DFT results

TcTlBr₆ (#12) / r²SCAN+rVV10 / mean electron effective mass 0.61 m_e
Zn₈Cu₄Sr (#139) / r2SCAN / states at the Fermi level 0.40 per eV per atom
Rh₅Zr₄Mg (#123) / r2SCAN / resistivity times mean free path along worst axis 24.2 ×10⁻¹⁶ Ω m²
Ni4Au2Si7 (C2/m) / r2SCAN / resistivity times mean free path along worst axis 59.1 ×10⁻¹⁶ Ω m²
Mo₂Sc₅ (#139) / r2SCAN / states at the Fermi level 0.63 per eV per atom
Ba2Ga3Ge (Fmmm) / r2SCAN / absorption of a small sphere in water (400 to 700 nm) 13 μm²/μm³ / absorption of a small sphere in water (700 to 1350 nm) 4.5 μm²/μm³
SnP₂O₃Cl₈ (#2) / r²SCAN+rVV10 / distance to the next valence band 0.04 eV
Ga₄Mg₆Ba (#187) / r2SCAN / colour CIELAB (L*) 86 / colour CIELAB (a*) 0.00 / colour CIELAB (b*) -1 / colour CIELAB (C*) 1
BePt₄Pa₂Si₃ (#115) / r2SCAN / interband ε2 (0.5 eV) 34 / interband ε2 (0.75 eV) 30 / interband ε2 (1 eV) 27 / interband ε2 (1.25 eV) 35 / interband ε2 (1.5 eV) 30 / interband ε2 (2 eV) 25
YCa₂SbO₆ (#7) / r2SCAN / mean Bader charge (Ca) 1.59 e / mean Bader charge (Y) 2.24 e / mean Bader charge (Sb) 3.04 e / mean Bader charge (O) -1.41 e
Rh₆MnMo (#123) / r2SCAN / mean Bader basin volume (Mo) 12.3 Å³ / mean Bader basin volume (Mn) 10.0 Å³ / mean Bader basin volume (Rh) 14.8 Å³
Os₃UCe₂ (#166) / r2SCAN / colour CIELAB (L*) 80 / colour CIELAB (a*) 0.00 / colour CIELAB (b*) -2 / colour CIELAB (C*) 2